Calculations on Ti2PtAgAl2 (P-6m2) with DFT (r2SCAN) yield an imaginary dielectric function ε_2 (interband only) at 3 eV of 10 and an imaginary dielectric function ε_2 (interband only) at 5 eV of 13.

With DFT (r2SCAN), we obtain for AuVZr2 (P4/mmm, tetragonal) an imaginary dielectric function ε_2 (interband only) at 0.5 eV of 68, an imaginary dielectric function ε_2 (interband only) at 0.75 eV of 40, an imaginary dielectric function ε_2 (interband only) at 1 eV of 26, an imaginary dielectric function ε_2 (interband only) at 1.25 eV of 24, an imaginary dielectric function ε_2 (interband only) at 1.5 eV of 22 and an imaginary dielectric function ε_2 (interband only) at 2 eV of 22.

Calculations on Sc2MnPtC (P4/mmm) with DFT (r2SCAN) yield an imaginary dielectric function ε_2 (interband only) at 0.5 eV of 47, an imaginary dielectric function ε_2 (interband only) at 0.75 eV of 39, an imaginary dielectric function ε_2 (interband only) at 1 eV of 27, an imaginary dielectric function ε_2 (interband only) at 1.25 eV of 19, an imaginary dielectric function ε_2 (interband only) at 1.5 eV of 14 and an imaginary dielectric function ε_2 (interband only) at 2 eV of 10.

With DFT (r2SCAN), we obtain for Al2RhMgBa (P4/mmm, tetragonal) an imaginary dielectric function ε_2 (interband only) at 3 eV of 18 and an imaginary dielectric function ε_2 (interband only) at 5 eV of 5.8.

Calculations on IrLa5S4 (I4/m, tetragonal) with r2SCAN+rVV10 yield an imaginary dielectric function ε_2 (interband only) at 0.5 eV of 24, an imaginary dielectric function ε_2 (interband only) at 0.75 eV of 27, an imaginary dielectric function ε_2 (interband only) at 1 eV of 22, an imaginary dielectric function ε_2 (interband only) at 1.25 eV of 12, an imaginary dielectric function ε_2 (interband only) at 1.5 eV of 7.7 and an imaginary dielectric function ε_2 (interband only) at 2 eV of 3.9.

With DFT (r2SCAN), we obtain for RuMn2Ta3 (P4/mmm, tetragonal) an imaginary dielectric function ε_2 (interband only) at 0.5 eV of 48, an imaginary dielectric function ε_2 (interband only) at 0.75 eV of 28, an imaginary dielectric function ε_2 (interband only) at 1 eV of 19, an imaginary dielectric function ε_2 (interband only) at 1.25 eV of 18, an imaginary dielectric function ε_2 (interband only) at 1.5 eV of 21 and an imaginary dielectric function ε_2 (interband only) at 2 eV of 30.

Calculations on Ga4Cu2Ca3 (C2/m, monoclinic) with DFT (r2SCAN) yield an imaginary dielectric function ε_2 (interband only) at 3 eV of 8.3 and an imaginary dielectric function ε_2 (interband only) at 5 eV of 5.1.

With DFT (r2SCAN), we obtain for Nb2NiGa3 (P63/mmc) an imaginary dielectric function ε_2 (interband only) at 3 eV of 14 and an imaginary dielectric function ε_2 (interband only) at 5 eV of 13.